Simulation summary

When the (110) face of Pd4Ni5 (I4/mmm) (thickness t = 11.0 Å) is calculated with HSE06 (remark: doubtful: it includes the strain energy of another functional's geometry), the E_surf is 1.03 J m⁻².
We ran r2SCAN on the (001) face of ScMnGe (P4/nmm) (thickness t = 13.4 Å) (remark: doubtful) and found that its workfunction is 2.94 eV.
When the (11-20) face of ScHfN (P3m1) (thickness t = 8.0 Å) is calculated with vdW-DF-cx, the DOS within ~0.2 eV of E_F is 0.847 states/eV per atom.
When a slab cut parallel to the (100) plane of Fe5Rh (~13 Å thick, outermost Fe replaced by Cu) is calculated with HSE06, the workfunction is 4.21 eV.
When a substitutional Zr impurity at the Sc site (Zr_Sc) in Sc2SbTe (R-3m) (1-in-14 replacement) is calculated with r2SCAN, the energy of substitution is 1.13 eV.
We ran PBEsol on Te substituting for Se (site 2 of 3) in Zn6SSe5 (Pmm2) (1 in 10) and found that its computed widest DOS gap near the Fermi level E_F is 1.116 eV and its computed occupied-unoccupied gap is 1.116 eV.
We ran HSE12 on the (11-20) face of LaAg2Sn (P6_3/mmc) (thickness t = 11.9 Å) and found that its workfunction is 3.71 eV.
When a two-dimensional (2D) nanosheet of TaWS4 (Pmmn) (layer number N = 1) is calculated with r2SCAN+D3(BJ)+SOC, the cleaving energy is 0.47 J m⁻².
We ran r2SCAN+SOC on Rh5Pt4 (I4/mmm) and found that its DOS within ~0.2 eV of E_F is 1.596 states/eV per atom.
We ran r2SCAN on Cu3Ag2Zn (Cmmm) and found that its volume per atom is 13.8 Å^3/atom.
When the (110) face of PdAu4Ag4 (I4/mmm) (thickness t = 12.2 Å) is calculated with r2SCAN+SOC, the DOS within ~0.2 eV of E_F is 0.255 states/eV per atom.
We ran SevenNet-l3i5 (machine-learned potential) on Na4In4As3P (P1) and found that its volume per atom is 27.7 Å^3/atom.
When a substitutional Hf impurity at the Zr site (Hf_Zr) in ZrI2Cl (Ama2) (1-in-8 replacement) is calculated with MS-PBEl, the DOS within ~0.4 eV of E_F is 0.451 states/eV per atom.
We ran HSE06 on BaAgPdZn2 (F222) and found that its volume per atom is 22.8 Å^3/atom.
We ran HSE06 on Cl substituting for F (site 2 of 3) in CsY2F7 (Cmmm) (1 in 21) and found that its computed widest DOS gap near the Fermi level E_F is 8.028 eV and its computed occupied-unoccupied gap is 8.028 eV.
When As2PS6 (P-31m) is calculated with RPA@r2SCAN (remark: doubtful: the cell and its end members may not have kept one structure), the alloy formation enthalpy from the P-3m1 parent compounds AsS2 and PS2 is -23.75 meV/atom.